compound; space group; system; method; remark; result
Ag2PbSiTe4; I-42m; -; PBEsol; -; calculated smallest direct gap 0.865 eV
Sn2Si3Ge5; R3m; -; MS2; doubtful: it includes the strain energy of another functional's geometry; formation energy 0.10 eV per atom
magnesium cadmium zinc selenide MgCd3Zn2Se6; P3m1; biaxially strained by +1.6% in the (11-20) plane; r2SCAN; without LO-TO splitting; highest zone-center phonon frequency 304 cm⁻¹
cesium silver lead fluoride CsAgPbF6; P312; -; r2SCAN; -; calculated smallest direct gap 1.664 eV
Mg3BAsO3; P63/mmc; -; HSE06; -; calculated smallest direct gap 1.503 eV
BSi2Bi; I-42d; -; PBEsol; without LO-TO splitting; highest zone-center phonon frequency 694 cm⁻¹
tantalum nickel silicide TaNiSi; F-43m; biaxially strained by +2% in the (001) plane; HSE06; -; "density of states within about 0.2 eV of the Fermi level 0.500 states/eV per atom; mean Fermi velocity 5.129 10⁵ m/s; energy relative to the unstrained cell 9.727 meV/atom; mean in-plane stress, positive in tension 5.512 GPa"
GaBNAs; P-6m2; at 1 GPa; rev-vdW-DF2; -; volume 15.7 Å³ per atom
La2Ag4Zn3In; Amm2; -; PBEsol; doubtful: the cell and its end members may not have kept one structure; energy of mixing from LaAg2Zn2 and LaAg2In2 in the I4/mmm structure 8.240 meV/atom
Pr2Cu2GeSn; P-6m2; -; SevenNet-l3i5 (machine-learned potential); -; volume 22.8 Å³ per atom
Z-phase TaCrN; P4/nmm; +1% biaxial strain in the (100) plane; HSE06; without LO-TO splitting; highest zone-center phonon frequency 603 cm⁻¹
sodium zinc aluminum sulfide NaZn2AlS4; I-42m; -; r2SCAN; -; "lowest optical phonon at the zone centre (negative if imaginary) 94.03 cm⁻¹; mean electronic relative permittivity 4.591; long-wavelength refractive index (mean over directions) 2.143; birefringence (extraordinary less ordinary index) -0.030"
barium tin arsenide BaSnAs; P21/m; -; r2SCAN; -; formation energy -0.75 eV per atom
intermetallic Sr2Pt3Sn; R-3m; -; PBEsol; -; volume 20.8 Å³ per atom
Mg3Pt6CoNi2; C2/m; -; HSE03; doubtful; net magnetic moment 0.45 μB per atom
intermetallic RhPt2Mg3; P4/mmm; -; HSE06; -; density of states within about 0.2 eV of the Fermi level 0.173 states/eV per atom
Sr4BaN2Te2; C2/m; -; r2SCAN; doubtful; hole mass (harmonic mean over directions) 1.890 m_e
calcium barium telluride Ca4BaTe5; I4/mmm; -; PET-OMAD-S (machine-learned potential); -; volume 33.7 Å³ per atom
lithium beryllium arsenide LiBeAs; P4/nmm; -; HSE03; -; calculated band gap 1.45 eV
copper vanadium oxide Cu3V2O8; P-1; -; r2SCAN; without LO-TO splitting; highest zone-center phonon frequency 899 cm⁻¹
indium aluminum nitride In2AlN3; P3m1; -; PET-MAD-S 1.6 (machine-learned potential); -; volume 13.8 Å³ per atom
cesium lithium antimonide CsLi2Sb; R-3m; -; PET-MAD-S 1.6 (machine-learned potential); without LO-TO splitting; highest zone-center phonon frequency 391 cm⁻¹
tantalum molybdenum tungsten boride Ta3Mo2WB6; C2; -; r2SCAN; -; volume 10.8 Å³ per atom
h-BN; -; -0.75% uniaxial strain parallel to [1-100]; r2SCAN+rVV10; -; "energy relative to the unstrained cell 1.383 meV/atom; uniaxial stress, positive in tension -6.711 GPa"
PbCdSn2Se4; C2/m; +3% biaxial strain in the (010) plane, other dimensions held; DSH+SOC; -; calculated band gap 0.58 eV
Ga3InP3As; R3m; -; HSE06; -; calculated band gap 1.15 eV
MgGeTe2; P63mc; -; HSE06; -; calculated smallest direct gap 2.126 eV
HgZn3Se2Te2; R3m; +2% uniaxial strain along [1-100]; HSE06; -; calculated band gap 0.43 eV
CuAl2-type NiTa2; -; under biaxial strain of +2% in the (100) plane, other dimensions fixed; r2SCAN+SOC; -; "density of states within about 0.2 eV of the Fermi level 0.881 states/eV per atom; energy relative to the unstrained cell 19.06 meV/atom; mean in-plane stress, positive in tension 9.540 GPa"
strontium palladium chloride SrPdCl6; R-3; -; N12; doubtful; hole mass (harmonic mean over directions) 2.870 m_e
intermetallic Nb2Co5Ni; Cmmm; -; MACE-MPA-0 (machine-learned potential); -; formation energy -0.10 eV per atom
lithium technetium fluoride LiTcF6; Fm-3m; -; PBEsol+DMFT; -; "largest lasting moment of a d shell in the paramagnet 1.795 μB; largest instantaneous moment of a d shell 2.136 μB"